{"compound": "HfBa2S2Te2", "space_group": "I4/mmm", "method": "DFT-HSE06", "remark": "doubtful: it includes the strain energy of another functional's geometry", "E_form [eV atom⁻¹]": -1.94}
{"compound": "ordered Cd0.4Hg0.4Zn0.2S0.2Te0.8", "space_group": "Cm", "method": "DFT (LDA)", "remark": "doubtful: it includes the strain energy of another functional's geometry", "E_form [eV atom⁻¹]": -0.29}
{"compound": "CoGe2", "space_group": "Pnnm", "method": "mBEEF", "remark": "doubtful: it includes the strain energy of another functional's geometry", "E_form [eV atom⁻¹]": -0.05}
{"compound": "TiZnLa2O6", "space_group": "R-3", "method": "DFT-HSE06", "E_form [eV atom⁻¹]": -3.16}
{"compound": "W2ZrSi2", "space_group": "P4/mbm", "method": "DFT-PBEsol", "E_form [eV atom⁻¹]": -0.30}
{"compound": "Al4Nb2La", "space_group": "I4/mmm", "method": "TPSS", "E_form [eV atom⁻¹]": -0.36}
{"compound": "Ta2Y3La2O12", "space_group": "C2/m", "method": "DFT-r2SCAN", "E_form [eV atom⁻¹]": -3.58}
{"compound": "Y2Ge2O7", "space_group": "C2/m", "method": "r2SCAN+D3(BJ)", "E_form [eV atom⁻¹]": -2.87}
{"compound": "Pb2FeLiO6", "space_group": "R3", "method": "DFT-PBEsol", "E_form [eV atom⁻¹]": -1.25}
{"compound": "GaAl3NbZr", "space_group": "R3m", "method": "DFT-PBEsol", "E_form [eV atom⁻¹]": -0.43}
{"compound": "Ag3ScAs2O8", "space_group": "C2/m", "method": "DFT-r2SCAN", "E_form [eV atom⁻¹]": -1.48}
{"compound": "VMn2Al", "space_group": "Fm-3m", "method": "DFT-PBEsol", "remark": "doubtful", "E_form [eV atom⁻¹]": -0.32}
{"compound": "Ca2NH", "space_group": "P-3m1", "method": "DFT-HSE06", "E_form [eV atom⁻¹]": -0.71}
{"compound": "TiNi3Al2", "space_group": "P4/mmm", "method": "PET-OMat-S (machine-learned potential)", "E_form [eV atom⁻¹]": -0.57}
{"compound": "Sn2BaS3", "space_group": "P-3m1", "method": "SCAN", "remark": "doubtful: it includes the strain energy of another functional's geometry", "E_form [eV atom⁻¹]": -1.01}
{"compound": "Bi2Al5AsSe3", "space_group": "Pmm2", "method": "MS1", "E_form [eV atom⁻¹]": -0.47}
{"compound": "Bi2ZnCuY2O2", "space_group": "P-4m2", "method": "DFT-PBEsol", "E_form [eV atom⁻¹]": -1.63}
{"compound": "Li2KAs", "space_group": "Pmmn", "method": "DFT-PBEsol", "E_form [eV atom⁻¹]": -0.59}
{"compound": "Cu2VTe2S2", "space_group": "Cmm2", "method": "rVV10", "E_form [eV atom⁻¹]": -0.38}
{"compound": "SnIrS", "space_group": "P2_1/c", "method": "DFT-r2SCAN", "E_form [eV atom⁻¹]": -0.53}
{"compound": "MgIn2", "space_group": "C2/m", "method": "PET-MAD-S 1.6 (machine-learned potential)", "E_form [eV atom⁻¹]": -0.08}
{"compound": "ordered SrZnInAl1.5Ga0.5", "space_group": "C2", "method": "PET-OMat-S (machine-learned potential)", "E_form [eV atom⁻¹]": -0.28}
{"compound": "ordered Na0.5Li0.5NbS2", "space_group": "P-3m1", "method": "optB88-vdW", "E_form [eV atom⁻¹]": -1.61}
{"compound": "PdO2", "space_group": "R-3m", "method": "rVV10", "E_form [eV atom⁻¹]": -0.50}
{"compound": "TaTi3Ge2", "space_group": "P-3m1", "method": "DFT-PBEsol", "E_form [eV atom⁻¹]": -0.57}
{"compound": "Ru3As7P5", "space_group": "P1", "method": "SevenNet-l3i5 (machine-learned potential)", "E_form [eV atom⁻¹]": -0.29}
{"compound": "PtSnS2Se2", "space_group": "C2/m", "method": "optB88-vdW", "remark": "doubtful: it includes the strain energy of another functional's geometry", "E_form [eV atom⁻¹]": -0.41}
{"compound": "MoTi4ZrN6", "space_group": "P3m1", "method": "DFT-r2SCAN", "E_form [eV atom⁻¹]": -1.63}
{"compound": "PdPtAuTa", "space_group": "I-4m2", "method": "r2SCAN+SOC", "E_form [eV atom⁻¹]": -0.41}
{"compound": "Co2Mn", "space_group": "Fd-3m", "method": "DFT-r2SCAN", "E_form [eV atom⁻¹]": -0.12}
{"compound": "La2Au3Sb", "space_group": "Pmm2", "method": "DFT-r2SCAN", "E_form [eV atom⁻¹]": -0.96}
{"compound": "Ga4GeSb2Te", "space_group": "I-42m", "method": "WC", "remark": "doubtful: it includes the strain energy of another functional's geometry", "E_form [eV atom⁻¹]": -0.14}